{"compound": "LaCuMg2S4", "space_group": "Cmcm, No. 63", "system": "conduction electrons", "method": "HSE06+SOC", "300 K Seebeck coefficient when doped to 1e+18 carriers per cubic centimeter [μV K⁻¹]": -386, "300 K Seebeck coefficient when doped to 1e+19 carriers per cubic centimeter [μV K⁻¹]": -197, "300 K Seebeck coefficient when doped to 1e+20 carriers per cubic centimeter [μV K⁻¹]": -65}
{"compound": "Bi2Se3", "space_group": "C2/m, No. 12", "system": "conduction electrons", "method": "HSE06+SOC", "300 K Seebeck coefficient when doped to 1e+18 carriers per cubic centimeter [μV K⁻¹]": -363, "300 K Seebeck coefficient when doped to 1e+19 carriers per cubic centimeter [μV K⁻¹]": -180, "300 K Seebeck coefficient when doped to 1e+20 carriers per cubic centimeter [μV K⁻¹]": -58}
{"compound": "SrPtGe", "space_group": "P213, No. 198", "system": "conduction electrons", "method": "r2SCAN+SOC", "remark": "The undoped crystal's own electrons and holes change the coefficient by 10 μV/K or more up to 10²¹ per cm³ at 300 K, up to 10²¹ at 600 K and up to 10²¹ at 900 K, and the second set's often at heavier doping and lower temperature too. Those values, of which some even have their sign reversed, hang on the overlap, and on giving electrons and holes the same relaxation time. HSE06 gives these bands no gap", "300 K Seebeck coefficient when doped to 1e+18 carriers per cubic centimeter [μV K⁻¹]": 7, "300 K Seebeck coefficient when doped to 1e+19 carriers per cubic centimeter [μV K⁻¹]": 7, "300 K Seebeck coefficient when doped to 1e+20 carriers per cubic centimeter [μV K⁻¹]": 7, "300 K Seebeck coefficient when doped to 1e+21 carriers per cubic centimeter [μV K⁻¹]": 6}
{"compound": "bulk Janus 2H-MoSeS", "system": "holes", "method": "HSE06+SOC", "300 K Seebeck coefficient when doped to 1e+18 carriers per cubic centimeter [μV K⁻¹]": 456, "300 K Seebeck coefficient when doped to 1e+19 carriers per cubic centimeter [μV K⁻¹]": 262, "300 K Seebeck coefficient when doped to 1e+20 carriers per cubic centimeter [μV K⁻¹]": 103, "300 K Seebeck coefficient when doped to 1e+21 carriers per cubic centimeter [μV K⁻¹]": 29}
{"compound": "BeTe", "space_group": "F-43m", "system": "electrons", "method": "r2SCAN+SOC", "300 K Seebeck coefficient when doped to 1e+18 carriers per cubic centimeter [μV K⁻¹]": -500, "300 K Seebeck coefficient when doped to 1e+19 carriers per cubic centimeter [μV K⁻¹]": -304, "300 K Seebeck coefficient when doped to 1e+20 carriers per cubic centimeter [μV K⁻¹]": -128, "300 K Seebeck coefficient when doped to 1e+21 carriers per cubic centimeter [μV K⁻¹]": -36}
{"compound": "YF3", "space_group": "Cmcm, No. 63", "system": "holes", "method": "HSE06+SOC", "300 K Seebeck coefficient when doped to 1e+18 carriers per cubic centimeter [μV K⁻¹]": 732, "300 K Seebeck coefficient when doped to 1e+19 carriers per cubic centimeter [μV K⁻¹]": 534, "300 K Seebeck coefficient when doped to 1e+20 carriers per cubic centimeter [μV K⁻¹]": 343, "300 K Seebeck coefficient when doped to 1e+21 carriers per cubic centimeter [μV K⁻¹]": 182}
{"compound": "SrLaAl3O7", "space_group": "Cmm2", "system": "holes", "method": "r2SCAN+SOC", "remark": "The holes are so heavy that they may hop rather than move in bands, which the calculation assumes", "300 K Seebeck coefficient when doped to 1e+18 carriers per cubic centimeter [μV K⁻¹]": 732, "300 K Seebeck coefficient when doped to 1e+19 carriers per cubic centimeter [μV K⁻¹]": 534, "300 K Seebeck coefficient when doped to 1e+20 carriers per cubic centimeter [μV K⁻¹]": 338, "300 K Seebeck coefficient when doped to 1e+21 carriers per cubic centimeter [μV K⁻¹]": 150}
{"compound": "Ag3BO3", "space_group": "R-3c", "system": "holes", "method": "HSE06+SOC", "300 K Seebeck coefficient when doped to 1e+18 carriers per cubic centimeter [μV K⁻¹]": 723, "300 K Seebeck coefficient when doped to 1e+19 carriers per cubic centimeter [μV K⁻¹]": 524, "300 K Seebeck coefficient when doped to 1e+20 carriers per cubic centimeter [μV K⁻¹]": 325, "300 K Seebeck coefficient when doped to 1e+21 carriers per cubic centimeter [μV K⁻¹]": 123}
{"compound": "half-Heusler ThPtSn", "system": "holes", "method": "r2SCAN+SOC", "remark": "The undoped crystal's own electrons and holes change the coefficient by 10 μV/K or more up to 10¹⁸ per cm³ at 600 K and up to 10¹⁹ at 900 K, and the second set's often at heavier doping and lower temperature too. Those values hang on the gap, and on giving electrons and holes the same relaxation time. HSE06 gives these bands a gap of 0.95 eV", "300 K Seebeck coefficient when doped to 1e+18 carriers per cubic centimeter [μV K⁻¹]": 571, "300 K Seebeck coefficient when doped to 1e+19 carriers per cubic centimeter [μV K⁻¹]": 374, "300 K Seebeck coefficient when doped to 1e+20 carriers per cubic centimeter [μV K⁻¹]": 188, "300 K Seebeck coefficient when doped to 1e+21 carriers per cubic centimeter [μV K⁻¹]": 59}
{"compound": "TlAlCl4", "space_group": "Pnma", "system": "holes", "method": "HSE06+SOC", "300 K Seebeck coefficient when doped to 1e+18 carriers per cubic centimeter [μV K⁻¹]": 640, "300 K Seebeck coefficient when doped to 1e+19 carriers per cubic centimeter [μV K⁻¹]": 442, "300 K Seebeck coefficient when doped to 1e+20 carriers per cubic centimeter [μV K⁻¹]": 248, "300 K Seebeck coefficient when doped to 1e+21 carriers per cubic centimeter [μV K⁻¹]": 84}
{"compound": "Sr2LaBiO6", "space_group": "R-3, No. 148", "system": "holes", "method": "HSE06+SOC", "300 K Seebeck coefficient when doped to 1e+18 carriers per cubic centimeter [μV K⁻¹]": 701, "300 K Seebeck coefficient when doped to 1e+19 carriers per cubic centimeter [μV K⁻¹]": 503, "300 K Seebeck coefficient when doped to 1e+20 carriers per cubic centimeter [μV K⁻¹]": 309, "300 K Seebeck coefficient when doped to 1e+21 carriers per cubic centimeter [μV K⁻¹]": 136}
{"compound": "HfZr3O8", "space_group": "I-42m", "system": "electrons", "method": "HSE06+SOC", "300 K Seebeck coefficient when doped to 1e+18 carriers per cubic centimeter [μV K⁻¹]": -488, "300 K Seebeck coefficient when doped to 1e+19 carriers per cubic centimeter [μV K⁻¹]": -292, "300 K Seebeck coefficient when doped to 1e+20 carriers per cubic centimeter [μV K⁻¹]": -120, "300 K Seebeck coefficient when doped to 1e+21 carriers per cubic centimeter [μV K⁻¹]": -52}